Simulation summary

AcSF [#129] by r2SCAN meta-GGA => calculated least direct gap with spin-orbit coupling 2.33 eV
LiGeTaO₅ [#14] by r2SCAN meta-GGA => calculated least direct gap with spin-orbit coupling 4.37 eV
RbH₂SI [#51] by r²SCAN+rVV10 => calculated least direct gap with spin-orbit coupling 3.99 eV
Ga₂TeS₂ [#9] by r²SCAN+rVV10 => calculated least direct gap with spin-orbit coupling 2.12 eV